First-principles data

Within B2GP-PLYP-D3(BJ)//ωB97X-D3(BJ), the gas-phase dissociative electron attachment e⁻ + isoprene → CH3CCH2⁻ + C2H3 (parent molecule: 2-methyl-1,3-butadiene) (remark: not checked against measurements) is found to have a thermochemical threshold energy at 0 K of 4.21 eV.
the polar dissociation of an isolated SnCl₂Br₂ molecule to SnCl₂Br⁺ and Br⁻ by electron impact was studied in B2GP-PLYP-D3(BJ)//ωB97X-D3(BJ) (remark: not checked against measurements), where its thermochemical threshold energy at 0 K equals 8.26 eV.
Within B2GP-PLYP-D3(BJ)//ωB97X-D3(BJ), dissociative electron attachment to gas-phase GeF(OH) producing GeF⁻ and OH (remark: not checked against measurements) is found to have a thermochemical threshold energy at 0 K of 3.70 eV.
dissociative electron ionisation of an isolated CdF molecule into Cd⁺, neutral F and 2 outgoing electrons was studied in CCSD(T)//ωB97X-D3(BJ) (remark: not checked against measurements), where its thermochemical threshold energy at 0 K equals 11.40 eV.
the OH⁻ + SiH₂ fragmentation channel in DEA to gaseous SiH₂(OH) was studied in ωB97M-V//ωB97X-D3(BJ) (remark: not checked against measurements), where its thermochemical threshold energy at 0 K equals 2.41 eV.
Within B2GP-PLYP-D3(BJ)//ωB97X-D3(BJ), the gas-phase dissociative ionization e⁻ + HfCp2H2 → HfCpH2 + Cp⁺ + 2 e⁻ (remark: not checked against measurements) is found to have a thermochemical threshold energy at 0 K of 13.27 eV.
the gas-phase dissociative ionization e⁻ + Ir(O)H2 → IrH2⁺ + O + 2 e⁻ was studied in ωB97M-V//ωB97X-D3(BJ) (remark: not checked against measurements), where its thermochemical threshold energy at 0 K equals 13.16 eV.
Within PBE0-D3(BJ)//ωB97X-D3(BJ), the gas-phase ion-pair formation e⁻ + PhNMe2 → C8H10N⁺ (SMILES [CH2]N(C)c1ccccc1) + H⁻ + e⁻ (parent molecule: N,N-dimethylaniline) (remark: not checked against measurements) is found to have a thermochemical threshold energy at 0 K of 8.82 eV.
Within ωB97M-V//ωB97X-D3(BJ), the polar dissociation of an isolated SiF₃(O₂CH) molecule to SiF₂(O₂CH)⁺ and F⁻ by electron impact (remark: not checked against measurements) is found to have a thermochemical threshold energy at 0 K of 10.60 eV.
Within B2GP-PLYP-D3(BJ)//ωB97X-D3(BJ), electron-impact ion-pair formation from gas-phase Ru(C₂H₄)(CO)₃ producing Ru(C₂H₄)(CO)₂⁻ and CO⁺ (remark: not checked against measurements) is found to have a thermochemical threshold energy at 0 K of 14.20 eV.
the gas-phase dissociative electron attachment e⁻ + MoCp(CO)3 → MoCp(CO)2⁻ + CO was studied in r2SCAN-D4//ωB97X-D3(BJ) (remark: not checked against measurements), where its thermochemical threshold energy at 0 K equals 0.65 eV.
Within PBE0-D3(BJ)//ωB97X-D3(BJ), the gas-phase ion-pair formation e⁻ + AlMe2(vinyl) → AlMe2⁺ + C2H3⁻ + e⁻ (remark: not checked against measurements) is found to have a thermochemical threshold energy at 0 K of 9.42 eV.
the gas-phase dissociative electron attachment e⁻ + nBuOH → nPr⁻ + CH2OH (parent molecule: 1-butanol) was studied in B2GP-PLYP-D3(BJ)//ωB97X-D3(BJ) (remark: not checked against measurements), where its thermochemical threshold energy at 0 K equals 3.66 eV.
Within r2SCAN-D4//ωB97X-D3(BJ), the gas-phase ion-pair formation e⁻ + CH2SH → HSCH⁺ + H⁻ + e⁻ (parent molecule: sulfanylmethyl radical) (remark: not checked against measurements) is found to have a thermochemical threshold energy at 0 K of 11.70 eV.
Within r2SCAN-D4//ωB97X-D3(BJ), the gas-phase reaction e + BOF → BF + O⁺ + 2e (remark: not checked against measurements) is found to have a thermochemical threshold energy at 0 K of 21.30 eV.
Within B2GP-PLYP-D3(BJ)//ωB97X-D3(BJ), the gas-phase dissociative ionization e⁻ + FeCp(NH2) → FeCp + NH2⁺ + 2 e⁻ (remark: not checked against measurements; a ground state's spin is unsure) is found to have a thermochemical threshold energy at 0 K of 14.67 eV.
Within B2GP-PLYP-D3(BJ)//ωB97X-D3(BJ), the gas-phase dissociative ionization e⁻ + InHEt2 → InHEt + C2H5⁺ + 2 e⁻ (remark: not checked against measurements) is found to have a thermochemical threshold energy at 0 K of 10.50 eV.
Within ωB97M-V//ωB97X-D3(BJ), the gas-phase dissociative ionization e⁻ + Zr(OtBu)3 → Zr(OtBu)2⁺ + OtBu + 2 e⁻ (remark: not checked against measurements) is found to have a thermochemical threshold energy at 0 K of 10.77 eV.
the gas-phase dissociative ionization e⁻ + Sn(dmamp) → Sn⁺ + dmamp + 2 e⁻ (dmamp: 1-dimethylamino-2-methyl-2-propoxo) was studied in B2GP-PLYP-D3(BJ)//ωB97X-D3(BJ) (remark: not checked against measurements), where its thermochemical threshold energy at 0 K equals 11.03 eV.
electron-impact dissociative attachment of MoO₂Cl(NH₂) gas forming MoOCl(NH₂) and O⁻ was studied in B2GP-PLYP-D3(BJ)//ωB97X-D3(BJ) (remark: not checked against measurements; a ground state's spin is unsure), where its thermochemical threshold energy at 0 K equals 5.39 eV.
the gas-phase dissociative ionization e⁻ + Htfac → CF3C(OH)CHC(O)CH2⁺ (rearranged) + H + 2 e⁻ (parent molecule: trifluoroacetylacetone (enol)) was studied in ωB97M-V//ωB97X-D3(BJ), where its thermochemical threshold energy at 0 K equals 12.24 eV.
dissociative attachment of an electron to an isolated As(OH) molecule yielding OH⁻ and atomic As was studied in CCSD(T)//ωB97X-D3(BJ) (remark: not checked against measurements), where its thermochemical threshold energy at 0 K equals 1.34 eV.
electron-impact ion-pair formation from gas-phase SiH(NH₂) yielding SiH⁺ and NH₂⁻ was studied in r2SCAN-D4//ωB97X-D3(BJ) (remark: not checked against measurements), where its thermochemical threshold energy at 0 K equals 12.02 eV.
Within ωB97M-V//ωB97X-D3(BJ), the gas-phase ion-pair formation e⁻ + MnOCl → MnO⁺ + Cl⁻ + e⁻ (remark: not checked against measurements; spin-contaminated) is found to have a thermochemical threshold energy at 0 K of 8.77 eV.
the gas-phase ion-pair formation e⁻ + Zr(SiMe3)Cl3 → ZrCl3⁻ + SiMe3⁺ + e⁻ was studied in PBE0-D3(BJ)//ωB97X-D3(BJ) (remark: not checked against measurements; a ground state's spin is unsure), where its thermochemical threshold energy at 0 K equals 7.32 eV.
the gas-phase dissociative ionization e⁻ + Al(OH2) → Al⁺ + H2O + 2 e⁻ was studied in PBE0-D3(BJ)//ωB97X-D3(BJ) (remark: not checked against measurements; a structure keeps a stray imaginary mode; the neutral has a lower form), where its thermochemical threshold energy at 0 K equals 6.46 eV.
dissociative electron ionisation of isolated VCl₃(SH) (products: VCl₃, SH⁺, 2 e⁻) was studied in r2SCAN-D4//ωB97X-D3(BJ) (remark: not checked against measurements), where its thermochemical threshold energy at 0 K equals 13.00 eV.
Within B2GP-PLYP-D3(BJ)//ωB97X-D3(BJ), the gas-phase dissociative electron attachment e⁻ + TiCl(NMe2)2 → Ti(NMe2)2 + Cl⁻ (remark: not checked against measurements) is found to have a thermochemical threshold energy at 0 K of 1.67 eV.
C₂H⁻ formation from gaseous C₂H₂ by electron-induced ion-pair dissociation with loss of H⁺ (parent molecule: acetylene) was studied in ωB97M-V//ωB97X-D3(BJ) (remark: not checked against measurements), where its thermochemical threshold energy at 0 K equals 16.12 eV.
the gas-phase ion-pair formation e⁻ + EtCHO → CH2CHO⁻ + CH3⁺ + e⁻ (parent molecule: propanal) was studied in r2SCAN-D4//ωB97X-D3(BJ) (remark: not checked against measurements), where its thermochemical threshold energy at 0 K equals 11.62 eV.
the gas-phase dissociative ionization e⁻ + SnCl3(NHMe) → SnCl3 + NHMe⁺ (rearranged) + 2 e⁻ was studied in ωB97M-V//ωB97X-D3(BJ) (remark: not checked against measurements), where its thermochemical threshold energy at 0 K equals 8.67 eV.
the gas-phase ion-pair formation e⁻ + YCl3(SMe2) → YCl3⁻ + Me2S⁺ + e⁻ was studied in r2SCAN-D4//ωB97X-D3(BJ) (remark: not checked against measurements), where its thermochemical threshold energy at 0 K equals 8.07 eV.